Computed values

At the HSE level, an orthorhombic La3Gd5O12(011) slab (I2_12_12_1) (GdO termination above O, from the bulk band edges) shows an EA of 0.28 eV.
At the r2SCAN+rVV10 level, a hexagonal Ge2Sb2Te5(0001) slab (Te termination above Sb, from the bulk band edges) shows an EA of 4.18 eV.